SrZn3Ge2 in C2/m / r²SCAN / resistivity–mean free path product along the worst axis 76.0 ×10⁻¹⁶ Ω m²
Ta2V3Mn in P63/mmc / r²SCAN / N(E_F) 0.41 per eV per atom
YAl3O6 in C2/c / r2SCAN shifted to the HSE06 gap / E_onset (direct absorption, α = 1/μm) 6.58 eV / calculated optical absorption onset relative to E_g 0.33 eV / E_onset (direct absorption, α = 10/μm) 7.15 eV / 589 nm absorption coefficient due to k-conserving transitions 0.00 per μm / η_max of an ideal 0.5 μm thick solar cell (direct transitions only) 0.0 %
C28H24O4 in P-1 / r2SCAN+rVV10 shifted to the HSE06 gap / refractive index extrapolated to infinite wavelength 1.83 / ε_inf 3.36 / real refractive index (589 nm) 1.95 / long-wavelength Δn 0.326 / refractive-index anisotropy at 589 nm 0.514 / Abbe number (ν_d) 6.7
Y5ScAl6 in Immm / r²SCAN / reflectance at 450 nm 59 % / reflectance at 550 nm 61 % / reflectance at 633 nm 60 % / reflectance at 650 nm 60 %
intermetallic Fe3Co4Al in P4/mmm / r²SCAN / mean interband ε″ (800–2500 nm) 20
SrZr6O2F22 in P63mc / r²SCAN / hole effective mass in the ab plane 34 mₑ
mercury cobalt vanadium oxide (HgCoV2O7) in C2 / r2SCAN+U shifted to the HSE06 gap / E_onset (direct absorption, α = 1/μm) 3.08 eV / calculated optical absorption onset relative to E_g 0.22 eV / E_onset (direct absorption, α = 10/μm) 3.59 eV / 589 nm absorption coefficient due to k-conserving transitions 0.00 per μm / η_max of an ideal 0.5 μm thick solar cell (direct transitions only) 4.1 %
intermetallic Rb2Ga3 in I4/mmm / r2SCAN+SOC / magnitude of the valence-band spin splitting 0.00 meV / valence-band spin-splitting strength α_v 0.00 eV Å / magnitude of the conduction-band spin splitting 0.00 meV / conduction-band spin-splitting coefficient α 0.00 eV Å
NaCa4(BO3)3 in Ama2 / r²SCAN / stiffness matrix element C11 186 GPa / stiffness matrix element C12 68.1 GPa / stiffness matrix element C13 71.0 GPa / stiffness matrix element C22 136 GPa / stiffness matrix element C23 53.0 GPa / stiffness matrix element C33 185 GPa
sodium calcium lutetium hydride (NaCaLuH6) in P-6 / r2SCAN+SOC / magnitude of the valence-band spin splitting 0.00 meV / valence-band spin-splitting strength α_v 0.05 eV Å / magnitude of the conduction-band spin splitting 29 meV
erbium bromide (ErBr3) in C2/m / r2SCAN+rVV10 / conduction-band effective mass 0.98 mₑ
TaSb3O8 in Pc / r²SCAN / ΔH_f -1.96 eV per atom
francium lithium fluoride (FrLiF2) in C2/c / r²SCAN / principal component of the electric field gradient at the francium site 15.7 ×10²¹ V/m² / francium electric field gradient (EFG) asymmetry parameter 0.57 / principal component of the electric field gradient at the lithium site 0.102 ×10²¹ V/m² / lithium electric field gradient (EFG) asymmetry parameter 0.30 / Li quadrupolar coupling magnitude 0.098 MHz / position of the highest-frequency peak in the lithium NQR spectrum 0.050 MHz
CsPuO2(CO3) in P6_3/mmc / r2SCAN+U / calculated band gap 2.89 eV
trigonal Fe3B7O13I boracite / r2SCAN+U / number of 3d electrons per iron atom in filled states 6.2 / normalized first moment of the occupied Fe 3d projected density of states about the VBM -3.30 eV / number of 2p electrons per boron atom in filled states 1.1 / normalized first moment of the occupied B 2p projected density of states about the VBM -6.90 eV / number of 2p electrons per oxygen atom in filled states 5.0 / normalized first moment of the occupied O 2p projected density of states about the VBM -4.70 eV